[DFT-r2SCAN] ThMo2O8 in #124: enthalpy of formation = -2.70 eV per atom [measured: ThMo2O8 (phase not stated): formation enthalpy -2742.2 kJ/mol, or -2.5837 eV/atom (298.15 K, solution calorimetry)]
[DFT-r2SCAN] ScZrCoAl3 (10-10) in #164: work function = 3.65 eV
[DFT-r2SCAN] CuHf2BTe2 (0001) in #156: surface formation energy = 0.66 J/m2
[r2SCAN+rVV10] Hf3GaGe3SiTe in #119: shear modulus μ = 59 GPa, Young's modulus = 140 GPa
[r2SCAN+rVV10] HfSe (101) in #109: surface formation energy = 1.76 J/m2
[DFT-r2SCAN] Al2Se3 in #36: magnetic moment per atom = 0.00 μ_B/atom
[r2SCAN+rVV10] Tl2WO4 in #2: computed Eg^dir = 3.42 eV
[RPBE against the same mixture relaxed again] LiLaAg15Ga8Al7Se32 in P2, compare: mixture: RPBE reaction energy for formation from the competing phases = 17 meV per atom
[DFT-r2SCAN] La4O5Te in P-3m1, (01-11) surface: surface formation energy = 0.62 J/m2
[DFT-r2SCAN] LuIn3O6 in I212121: enthalpy of formation = -2.33 eV per atom
[DFT-HSE06] LiMgB3C3 in R-3c: computed Eg^dir = 1.37 eV
[DFT-r2SCAN] Lu2O2S (10-10) in #194: surface formation energy = 1.04 J/m2
[DFT-r2SCAN] Cu7GaAl6O14 in #12: magnetic moment per atom = 0.00 μ_B/atom
[DFT-r2SCAN] HfZr2C3 in #71, along: 0 0 1: ideal tensile strength σ_ideal = 31.8 GPa, tensile strain at maximum stress = 20 %
[DFT-r2SCAN] Sr3Pr4O9 in #164: lowest energy change on exchanging the positions of two dissimilar atoms = 0.51 eV
[r2SCAN+rVV10] OsIr2 (010) in #63: surface formation energy = 3.35 J/m2
[r2SCAN+rVV10] Rb4AsBr3 in P21, (010) surface (remark: may be polar): surface formation energy = 0.22 J/m2
[r2SCAN+rVV10] ThSb3N in P21/m: bulk modulus B0 = 53 GPa
[DFT-HSE06] Ti2Nb3O7(PO4)3 in #13: computed Eg^dir = 4.14 eV
[DFT-r2SCAN] MnIr2 in Cmcm, (001) surface: work function = 5.08 eV
[DFT-r2SCAN] monoclinic InGaO3: computed Eg^dir = 2.38 eV [measured: band gap 3.3 eV (β-Ga2O3 type, approximate)]
[DFT-r2SCAN] AgNiF3 in #62: enthalpy of formation = -1.83 eV per atom
[DFT-r2SCAN] Ba2MnWO8 in #82: bulk modulus B0 = 66 GPa
[r2SCAN+rVV10] CaSi2O5 (100) in #62: electron affinity at the semilocal level = 0.94 eV, ionization potential (semilocal DFT) = 6.20 eV